Simulation summary

DD-r2SCANH with spin-orbit coupling run on Cs₂AgCuBr₆ (I4/mmm, No. 139) finished: excess of the least direct gap over the band gap by DD-r2SCANH = 0.08 eV
r2SCAN run on Ti₃Ni₄Sb₄ (I-42m, No. 121) finished: density = 7.16 g/cm³, energy above competing phases = -130 meV/atom, cohesive energy = 4.52 eV/atom